DFT results

- amorphous InGaZnO4 (cooled at 270 K/ps), O atom (bonded to 2 In and 2 Zn; 3.57 Å from the defect) at an O vacancy holding one H (charge +1; as H on metal; the missing O was bonded to 1 In, 1 Ga and 2 Zn; nearest metals Ga at 1.9 Å, In at 2.2 Å, Zn at 2.3 Å, Zn at 2.5 Å and Zn at 3.6 Å): r²SCAN (remark: such values missed their lab check; a learned potential made the glass; includes a lasting rearrangement of the glass) quadrupole coupling C_Q of ¹⁷O 2.82 MHz, field-gradient asymmetry η 0.60
- amorphous oxide with a metal composition of In:Ga:Zn = 2:1:1, O atom (bonded to 2 In and 1 Ga; to 3 In and 1 Ga without the defect; 2.69 Å from the defect) at an O vacancy (charge +2; the missing O was bonded to 2 In and 2 Ga; nearest metals In at 2.2 Å, In at 2.5 Å, Ga at 2.5 Å, Ga at 2.6 Å and In at 3.0 Å): HSE06 on r2SCAN geometries (remark: such values missed their lab check; a learned potential made the glass; includes a lasting rearrangement of the glass) quadrupole coupling C_Q of ¹⁷O 3.59 MHz
- amorphous indium zinc oxide with an atomic In:Zn ratio of 1:5, O atom (bonded to 1 In and 3 Zn at 1.92 to 2.09 Å), defect-free, quenched sample 1: HSE06 on r2SCAN geometries (remark: such values missed their lab check; a learned potential made the glass) quadrupole coupling C_Q of ¹⁷O 2.17 MHz
- amorphous gallium zinc oxide with an atomic Ga:Zn ratio of 1:1, O atom (bonded to 3 Zn; 3.22 Å from the defect) at an O vacancy holding one H (charge +1; as H on metal; the missing O was bonded to 2 Ga and 2 Zn; nearest metals Ga at 1.8 Å, Zn at 2.0 Å, Ga at 2.5 Å, Zn at 2.7 Å and Zn at 2.9 Å): HSE06 on r2SCAN geometries (remark: such values missed their lab check; a learned potential made the glass) quadrupole coupling C_Q of ¹⁷O 4.57 MHz